Calculated properties

Crystal & Space group & System & Functional & Remark & Surface energy [J/m2] \\
\hline
MgGaAs (001) & C2 & 15.0-Å-thick slab & HISS+SOC & doubtful: it includes the strain energy of another functional's geometry & 0.35 \\
In2GaAlSe6 & C2/c & (010) surface, 8.2 Å film & HSEsol & doubtful: it includes the strain energy of another functional's geometry & 0.23 \\
Rb$_3$BAs$_2$ (110) & C2/c & 19.5-Å-thick slab & PBEsol+D3 & doubtful: it includes the strain energy of another functional's geometry & 0.35 \\
Ta$_4$VMo (110) & P4/mmm & 9.0-Å-thick slab & r2SCAN & - & 2.63 \\
ordered Nb$_2$W$_{0.5}$Mo$_{2.5}$ (110) & P4/mmm & 9.0-Å-thick slab & HSE06 & doubtful: it includes the strain energy of another functional's geometry & 2.96 \\
PtCu$_3$ (0001) & P6$_3$/mmc & 10.6-Å-thick slab & MEAM (force field) & - & 1.38 \\
FePd2Ni6 & C2/m & (010) surface, 7.1 Å film & PBEsol & - & 2.44 \\
Sc$_6$RuCo (100) & I4/mmm & 6.7-Å-thick slab & r2SCAN & doubtful & 1.47 \\
TaW$_2$Mo (110) & F$\bar{4}$3m & 6.7-Å-thick slab & rev-vdW-DF2 & doubtful: it includes the strain energy of another functional's geometry & 3.47 \\
RhPt2Zn3 & P4/mmm & (101) surface, 11.4 Å film & r2SCAN+SOC & - & 1.98 \\
MgAu$_8$Al$_2$ (110) & C2/m & 7.7-Å-thick slab & PET-OMAD-S (machine-learned potential) & - & 1.20 \\
VPt & P4/mmm & (110) surface, 13.2 Å film & r2SCAN & - & 2.85 \\
Fe4Co & Fmmm & (010) surface, 4.0 Å film & MEAM (force field) & - & 2.30 \\
Ca2PbSnO6 & P21/c & (010) surface, 8.7 Å film & r2SCAN+rVV10 & - & 1.49 \\
HfTa4Si3 & I4/mcm & (101) surface, 11.3 Å film & PET-OMat-S (machine-learned potential) & - & 1.92 \\
ordered Mg$_{0.8}$Zn$_{0.2}$Cu (110) & P4/mmm & 4.4-Å-thick slab & HSEsol & doubtful: it includes the strain energy of another functional's geometry & 1.04 \\
La$_3$PdSn$_3$Ge$_2$ (10$\bar{1}$0) & P$\bar{6}$2m & 13.2-Å-thick slab & PBEsol & doubtful: the reference from which the result counts may be unsound & 0.75 \\
WPtCu (100) & P4/nmm & 6.9-Å-thick slab & PET-OMat-S (machine-learned potential) & - & 2.38 \\
RuNiGeSi & P21 & (100) surface, 9.3 Å film & PBEsol & - & 2.25 \\
TaNb$_2$Ge$_2$ (101) & P4/mbm & 9.4-Å-thick slab & BEEF-vdW & doubtful: it includes the strain energy of another functional's geometry & 2.08 \\
CaAg$_2$Ga (100) & Pnma & 11.6-Å-thick slab & PBEsol & - & 0.98 \\
IrCu$_3$ (11$\bar{2}$0) & R$\bar{3}$m & 5.2-Å-thick slab & HSE06 & doubtful: it includes the strain energy of another functional's geometry & 2.06 \\
Fr$_2$Ni$_3$S$_4$ (110) & Fmmm & 7.6-Å-thick slab & r2SCAN & - & 0.76 \\
Ir$_5$Al$_6$ (001) & Immm & 6.3-Å-thick slab & PBEsol & - & 1.99 \\
CrIr3 & Pm-3m & (111) surface, 6.5 Å film & r2SCAN+SOC & doubtful: it includes the strain energy of another functional's geometry & 2.56 \\
CaYZn$_4$ (100) & Immm & 4.4-Å-thick slab & PET-OMat-S (machine-learned potential) & - & 0.83 \\
Ti5Ge & Cmmm & (100) surface, 3.9 Å film & LDA & doubtful: it includes the strain energy of another functional's geometry & 1.96 \\
Cu2HgSiSSe3 & Cm & (010) surface, 8.0 Å film & HSE06 & - & 0.36 \\
Fe$_5$Zn (010) & Cmmm & 17.8-Å-thick slab & MACE-MPA-0 (machine-learned potential) & - & 2.47 \\
Ta$_2$W$_4$Mo (010) & Cm & 9.0-Å-thick slab & PBEsol & - & 3.32 \\
TaRu$_2$In (110) & Fm$\bar{3}$m & 6.7-Å-thick slab & BEEF-vdW & - & 2.13 \\
RhPdBi$_4$ (101) & P4/mmm & 15.4-Å-thick slab & LDA & doubtful: it includes the strain energy of another functional's geometry & 0.83 \\